r²SCAN predicts that monoclinic Ag2 Al1 Ca1 F8 [P2/m, no. 10] has an electron density of states mass of 10 m_e, an effective density of conduction states at 300 K of 8.5e+20 per cm³, a distance to the next conduction band of its spin of 3.14 eV, a distance to the conduction bottom of the other spin of 3.16 eV, a hole mass of 14 m_e and a hole density of states mass of 8.6 m_e. r²SCAN+rVV10 predicts that orthorhombic Ca3 Cl8 Li2 [Cmce, no. 64] has an electron density of states mass of 1.8 m_e, an effective density of conduction states at 300 K of 6.1e+19 per cm³, a distance to the next conduction band of 0.00 eV, a hole mass of 3.0 m_e, a hole density of states mass of 7.8 m_e and an effective density of valence states at 300 K of 5.5e+20 per cm³.